Calculations on cobalt chloride in P42/nmc, no. 137 with r2SCAN+U+rVV10 yield a density of 3.03 g/cm3 and an energy relative to competing phases of 69 meV per atom. Experiment gives CoCl2 (R-3m) a density of 3.4 g/cm³ (298 K).
Calculations on BaRa2PoO6 in Fm-3m, no. 225 with DFT (r2SCAN) yield a total magnetic moment per atom of 0.00 μB per atom.
Calculations on zirconium oxide phosphate in C2/m, no. 12 with DFT (r2SCAN) yield a total magnetic moment per atom of 0.00 μB per atom.
With hybrid DFT (HSE06), we obtain for defect chalcopyrite cadmium thiogallate a calculated minimum vertical gap between the valence and conduction bands of 3.37 eV. Measurements on it find a smallest direct gap of 3.44 eV (direct, optical absorption).
Calculations on AgK2Sb in Cmcm, no. 63 with hybrid DFT (HSE06) yield a total magnetic moment per atom of 0.00 μB per atom.
With DD-r2SCANH with spin-orbit coupling, we obtain for KRbSiF6 in F-43m, no. 216 a DD-r²SCANH Eg(min. direct) − Eg(fundamental) of 0.00 eV.
Calculations on CuPbK2Cl6 in P21/c, no. 14 with r2SCAN+rVV10 yield a volume per atom of 26.3 Å³ per atom.
With DFT (r2SCAN), we obtain for InPd3 in Pm-3m, no. 221 a volume per atom of 16.0 Å³ per atom.